r2SCAN+rVV10 run on amorphous Si73Al27 oxide (remark: a learned potential made the glass) finished: material density = 2.39 g cm⁻³
r2SCAN+rVV10 run on melt-quenched amorphous 62.3HfO₂–16.9Y₂O₃–13Al₂O₃–7.8ZrO₂ (mol%) (remark: a learned potential made the glass) finished: material density = 7.11 g cm⁻³
r2SCAN+rVV10 run on melt-quenched amorphous Ge₂₆Se₆₉Te₅ (remark: a learned potential made the glass) finished: material density = 4.20 g cm⁻³
r2SCAN+rVV10 run on amorphous La64Hf30Zr6 oxide (remark: a learned potential made the glass) finished: material density = 7.134 g cm⁻³, modulus of elasticity in tension = 98.759 GPa, cation coordination number (mean) = 6.607, mean bond length ⟨d⟩ = 2.358 angstrom, formation energy relative to the pure elements = -3.743 eV per atom
r2SCAN+rVV10 run on melt-quenched amorphous Y₀.₃₆Zr₀.₃₅La₀.₂₉O₁.₀₀₁N₀.₄₅ (remark: a learned potential made the glass) finished: material density = 5.566 g cm⁻³, modulus of elasticity in tension = 100.955 GPa, cation coordination number (mean) = 5.868, mean bond length ⟨d⟩ = 2.305 angstrom, formation energy relative to the pure elements = -3.045 eV per atom
r2SCAN+rVV10 run on melt-quenched amorphous 81.7ZnO–18.3In₂O₃ (mol%) (remark: a learned potential made the glass) finished: material density = 6.098 g cm⁻³, modulus of elasticity in tension = 97.594 GPa, cation coordination number (mean) = 4.562, mean bond length ⟨d⟩ = 2.049 angstrom, formation energy relative to the pure elements = -1.614 eV per atom
r2SCAN run on a-Fe₆₈B₁₄Ga₁₂Zr₆ (remark: a learned potential made the glass) finished: material density = 7.42 g cm⁻³
r2SCAN+rVV10 run on amorphous Hf58La21Ti21 oxide (remark: a learned potential made the glass) finished: material density = 7.62 g cm⁻³
r2SCAN+rVV10 run on melt-quenched amorphous 93.6TiO₂–6.4Ta₂O₅ (mol%) (remark: a learned potential made the glass) finished: material density = 4.55 g cm⁻³
r2SCAN+rVV10 run on melt-quenched amorphous 49.3In₂O₃–50.7SnO₂ (mol%) (remark: a learned potential made the glass) finished: material density = 6.73 g cm⁻³
r2SCAN+rVV10 run on amorphous Ge87Si13 oxide (remark: a learned potential made the glass) finished: material density = 3.40 g cm⁻³
r2SCAN+rVV10 run on melt-quenched amorphous 74.2ZnO–17Ga₂O₃–8.8In₂O₃ (mol%) (remark: a learned potential made the glass) finished: material density = 5.678 g cm⁻³, modulus of elasticity in tension = 94.689 GPa, cation coordination number (mean) = 4.420, mean bond length ⟨d⟩ = 1.982 angstrom, formation energy relative to the pure elements = -1.717 eV per atom